Calculations on a Co atom (bonded to 7 C) of intact adsorbed CoCp(CO)2 on bare MgO(100) (coverage 0.71 per nm²) with HSE06 ΔSCF on r2SCAN+rVV10 geometries (remark: not checked against measurements; less sure, as electrons probably drifted into a level that the hole pulls down; less sure for a transition metal in a compound) yield a Co 2p3/2 core-electron binding-energy shift compared with Co bonded to 7 C in isolated gas-phase CoCp(CO)2 of -0.28 eV.
With RPBE ΔSCF on r2SCAN+rVV10 geometries, we obtain for a surface Co atom (bonded to 9 Co, and to N and C of the adsorbate; 0.2 Å above the adsorbate-free surface's top heavy atom) beside the adsorbed product of the step NMe2* → MeN=CH2* + H* (earlier: NMe2 is adsorbed alone) on bare Co(0001) (coverage 1.19 per nm²) (remark: its lab check passed, but had no case like this; the product may have lower forms; about the mean of a spin-split line) a Co 2p3/2 binding energy shift relative to the substrate peak of 0.05 eV.
With HSE06 ΔSCF on r2SCAN+rVV10 geometries, we obtain for a Co atom (bonded to 7 C) of intact adsorbed CoCp(CO)2 on bare TiO2 anatase (101) surface (coverage 0.86 per nm²) (remark: not checked against measurements; less sure for a transition metal in a compound) a Co 2p3/2 core-electron binding-energy shift compared with Co bonded to 7 C in isolated gas-phase CoCp(CO)2 of -0.14 eV.